Calculations on LiSbSr (P4/nmm, #129) with HSE06 hybrid DFT yield a Voigt–Reuss–Hill shear modulus of 25.66 GPa, a Young's modulus (Voigt–Reuss–Hill average) of 62.03 GPa, a c11 of 76.86 GPa, a c12 of 13.65 GPa, a c13 of 23.59 GPa and a c33 of 47.89 GPa.
With MACE-MPA-0 (machine-learned potential), we obtain for AuPdSc2 (P4/mmm, #123) a Voigt–Reuss–Hill shear modulus of 33.60 GPa, a Young's modulus (Voigt–Reuss–Hill average) of 89.27 GPa, a c11 of 124.0 GPa, a c12 of 69.31 GPa, a c13 of 70.35 GPa and a c33 of 113.9 GPa.
With DFT (PBEsol), we obtain for ordered Mg0.5Zn0.5O (Pmmn, #59) a Voigt–Reuss–Hill shear modulus of 89.92 GPa, a Young's modulus (Voigt–Reuss–Hill average) of 230.0 GPa, a polycrystalline Poisson's ratio ν (Hill average) of 0.279, a polycrystalline longitudinal sound velocity of 7.444 km/s, a polycrystalline transverse sound velocity of 4.122 km/s and a Debye temperature (elastic) of 644.5 K.
With DFT (PBEsol), we obtain for AsGa6PSb4 (C2, #5) a Voigt–Reuss–Hill shear modulus of 35.19 GPa, a Young's modulus (Voigt–Reuss–Hill average) of 87.77 GPa, an ω_max(Γ) of the simulation cell of 340.6 cm⁻¹, an excess enthalpy over a mechanical mixture of C2 Ga6PAs5 and C2 Ga6PSb5 of 7.665 meV/atom, a polycrystalline Poisson's ratio ν (Hill average) of 0.247 and an empirical-model Hv of 5.314 GPa.